Task: estimate the rev-vdW-DF2 result for the band of the bend of OH bonded to Si (the 3rd highest in wavenumber of 3 such; 3 modes per cell) at the reacting site before the step Hf-O-H* + HfCl4 → Hf-O-HfCl3* + HCl (earlier: HfCl4 binds at O-H and loses Cl as HCl, then H2O replaces the grafted group's Cl with OH, releasing HCl (three times)) on α-cristobalite SiO2(101) with 4.9 single silanols per nm² (1.6 nm² cell) (remark: not checked against measurements; less sure, as it couples to atoms that were held).
Answer: IR band intensity per simulation cell (electric field along the surface normal) 77 km/mol

Task: estimate the DFT (PBEsol) result for the band of the Ge-H stretch of GeH bonded to Ge and two Si (one mode per cell) at the reacting site after the step GeH4(g) → GeH3* + H* (at the two atoms of one dimer (bare Ge and bare Ge)) on Si(001)-(2×1) surface terminated with hydrogen except at the reaction site (cell area 2.4 nm²) (remark: not checked against measurements; the product may have lower forms; rough, from few k-points).
Answer: integrated IR absorption intensity per cell, summed over both in-plane polarisations 34 km/mol

Task: estimate the r2SCAN+rVV10 result for the band of the bend of SiH bonded to two Cl and Ge (the higher in wavenumber of 2 such; one mode per cell) at the reacting site after the step SiH2Cl2(g) → SiHCl2* + H* (at two bonded surface atoms (bare Ge and bare Ge)) on otherwise H-covered Ge(110) (1.4 nm² cell) (remark: not checked against measurements; this method's intensities are noisy on Si and Ge, and weak ones by twofold or more; the product may have lower forms).
Answer: IR band intensity per simulation cell (electric field along the surface normal) 0.0 km/mol

Q: What does rev-vdW-DF2 give for the band of the O-H stretch of hydrogen-bonded OH bonded to Ga (2 modes per cell) on hydroxylated (010) surface of β-Ga₂O₃ with terminal and bridging OH densities of 5.8 and 5.8 nm⁻² respectively (cell area 1.4 nm²) (remark: not checked against measurements)?
A: The IR band intensity per simulation cell (electric field along the surface normal) is 22 km/mol.

Q: What does rev-vdW-DF2 give for the band of the O-H stretch of hydrogen-bonded OH bonded to two Hf (2 modes per cell) at the reacting site before the step O-H* + HfCl4 → O-HfCl3* + HCl on hydroxylated (1̄11)-oriented monoclinic HfO₂ surface with 2.3 × 10¹⁴ terminal and 2.3 × 10¹⁴ bridging OH per cm² (cell area 1.3 nm²) (remark: not checked against measurements)?
A: The IR band intensity per simulation cell (electric field along the surface normal) is 73 km/mol.

Task: estimate the rev-vdW-DF2 result for the band of the symmetric Mo-O stretch of O bonded to Mo and Ru (one mode per cell) at the reacting site after the step MoO2Cl2 → MoO2Cl* + Cl* on uncovered (0001) face of ruthenium (cell area 1.0 nm²) (remark: not checked against measurements; the product may have lower forms).
Answer: IR band intensity per simulation cell (electric field along the surface normal) 1.0 km/mol

Q: What does rev-vdW-DF2 give for the band of the O-H stretch of OH bonded to two Al (the lower in wavenumber of 2 such; 7 modes per cell) on hydroxylated α-Al₂O₃(0001) (15.3 bridging OH/nm²) (cell area 1.4 nm²) (remark: not checked against measurements)?
A: The IR band intensity per simulation cell (electric field along the surface normal) is 42 km/mol.

Task: estimate the rev-vdW-DF2 result for the band of the antisymmetric Mo-O stretch of O bonded to Mo (mixed with the twist of NH2 bonded to Al and Mo; one mode per cell) at the reacting site after the step N-H* + MoO2Cl2 → N-MoO2Cl* + HCl on NH₂/H-terminated AlN(101̄0) (one NH₂ on each surface Al, one H on each surface N) (cell area 0.9 nm²) (remark: not checked against measurements; the product may have lower forms).
Answer: IR band intensity per simulation cell (electric field along the surface normal) 17 km/mol

Q: What does DFT (PBEsol) give for the band of the symmetric C-H stretch of CH3 bonded to O (one mode per cell) at the reacting site after the step N-H* + Hf(MeCp)2Me(OMe) → N-Hf(MeCp)2(OMe)* + CH4 on β-Si₃N₄(0001) with NH₂ and NH coverages of 6.0 and 6.0 nm⁻² (cell area 1.5 nm²) (remark: not checked against measurements; the product may have lower forms)?
A: The IR band intensity per simulation cell (electric field along the surface normal) is 5.7 km/mol.